Computed values

Q: What does DD-r2SCAN give for vanadium (V, which isn't a vacancy) on Si's site next to a vacancy of C in 4H-SiC (P63mc) (on the hexagonal site of C and the hexagonal site of Si, net spin 0 μB at charge -1 and 1 μB at charge -2, in a metastable form at charge -2) (remark: such values missed their lab check)?
A: The ΔE_rel at q = -1, initial geometry q = -2 is 0.32 eV, the Huang–Rhys factor on the q = -1 potential energy surface, starting from the q = -2 structure is 4.8, the effective phonon energy ħΩ in charge state -1, along the -1/-2 configuration coordinate is 57 meV, the ΔE_rel at q = -2, initial geometry q = -1 is 0.30 eV, the Huang–Rhys factor on the q = -2 potential energy surface, starting from the q = -1 structure is 4.7 and the effective phonon energy ħΩ in charge state -2, along the -1/-2 configuration coordinate is 54 meV.

Q: What does r2SCAN meta-GGA give for Sr on Hf's site next to a vacancy of O in monoclinic HfO2 (P21/c) (on the O site with 3 Hf neighbours at a mean 2.08 Å, net spin 1 μB at charge -1 and 0 μB at charge -2) (remark: such values missed their lab check)?
A: The ΔE_rel at q = -1, initial geometry q = -2 is 0.93 eV, the Huang–Rhys factor on the q = -1 potential energy surface, starting from the q = -2 structure is 28, the effective phonon energy ħΩ in charge state -1, along the -1/-2 configuration coordinate is 27 meV, the ΔE_rel at q = -2, initial geometry q = -1 is 0.83 eV, the Huang–Rhys factor on the q = -2 potential energy surface, starting from the q = -1 structure is 25 and the effective phonon energy ħΩ in charge state -2, along the -1/-2 configuration coordinate is 25 meV.

Task: estimate the r2SCAN meta-GGA result for a S–H defect pair (S_{N}–Hᵢ) in gallium nitride GaN (total magnetization (μB): 1 for q = +1, 0 for q = 0, metastable minimum for q = +1) (remark: one charge is never the lowest (negative U); the pair isn't bound at some charges; such values missed their lab check).
Answer: ΔE_rel at q = +1, initial geometry q = 0 0.66 eV, Huang–Rhys factor on the q = +1 potential energy surface, starting from the q = 0 structure 16, effective phonon energy ħΩ in charge state +1, along the +1/0 configuration coordinate 37 meV, ΔE_rel at q = 0, initial geometry q = +1 0.92 eV, Huang–Rhys factor on the q = 0 potential energy surface, starting from the q = +1 structure 18 and effective phonon energy ħΩ in charge state 0, along the +1/0 configuration coordinate 48 meV

Task: estimate the r2SCAN meta-GGA result for W on In's site next to interstitial O in InGaZnO4 (P2/m) (with its cations ordered, on the In site with 6 O neighbours at a mean 2.19 Å, net spin 0 μB at charge +3 and 1 μB at charge +2, in a metastable form at charge +3) (remark: one charge is never the lowest (negative U); from an extrapolated curve; such values missed their lab check).
Answer: ΔE_rel at q = +3, initial geometry q = +2 2.59 eV, Huang–Rhys factor on the q = +3 potential energy surface, starting from the q = +2 structure 81, ΔE_rel at q = +2, initial geometry q = +3 2.06 eV and Huang–Rhys factor on the q = +2 potential energy surface, starting from the q = +3 structure 77